- Zn2(NH2)F3 [No. 5]: r2SCAN volume per atom 11.5 Å³ per atom